First-principles data

Task: estimate the PET-OMat-S (machine-learned potential) result for Ga5As4Sb [Cm] (+3% [010] uniaxial strain).
Answer: E_strained − E_unstrained 6.137 meV/atom and uniaxial tensile stress (negative in compression) 2.566 GPa

Task: estimate the PBE0@PBE result for SnSiO4 [P2] ([010] axis strained by -4.5%, remaining dimensions unchanged).
Answer: calculated VBM–CBM gap 4.72 eV

Q: What does PBE+D3(BJ) give for Sb4SeTe5 [R-3m]?
A: The C44 is 35.20 GPa and the VRH Poisson's ratio is 0.234.

Q: What does DFT (LDA) give for Ba2TiSnO6 [P4/mmm] (biaxial ε_∥ = -2.25%, (001) plane)?
A: The average volume per atom is 12.7 Å^3/atom.